Calculated properties

formula & space group & case & theory & Seebeck coefficient S at T = 600 K and doping concentration 1e+18 cm⁻³ [uV/K] & Seebeck coefficient S at T = 600 K and doping concentration 1e+19 cm⁻³ [uV/K] & Seebeck coefficient S at T = 600 K and doping concentration 1e+20 cm⁻³ [uV/K] \\
\hline
hexagonal zinc thioindate & No. 164 & negative charge carriers (e⁻) & HSE06+SOC & -414 & -220 & -56 \\